First-principles data

Calculations on Ru₃CaBa₂O₉ (space group No. 166) with SevenNet-l3i5 (machine-learned potential) (remark: without LO-TO splitting) yield a highest zone-center phonon of 660 cm-1.